InGaSSe (space group R3m), sheet, 1 layer by PBE+D3(BJ) (remark: doubtful) -> hole mass (harmonic mean over directions) 3.287 m_e
CaCdBi4O12 (space group Pm) by MACE-MPA-0 (machine-learned potential) (remark: doubtful: the cell is unstable against strain in DFT) -> shear modulus (Hill average) 44.30 GPa, Young's modulus (Hill average) 113.1 GPa, Poisson's ratio (Hill average) 0.277, longitudinal speed of sound in a polycrystal 4.453 km/s, transverse speed of sound in a polycrystal 2.474 km/s, elastic Debye temperature 332.3 K